Fe4NiGa intermetallic (#12)
functional: DFT (r2SCAN)
largest atomic magnetic moment: 2.78 μB
saturation magnetization: 1.81 T
absolute DOS spin polarization at EF: 49 %
energy change from FM to the most stable non-FM ordering: 104 meV per magnetic atom

CaNd3Ru4O12 (calcium neodymium ruthenium oxide) (#6), (100) surface
functional: DFT (r2SCAN)
γ_surf: 1.5 J m-2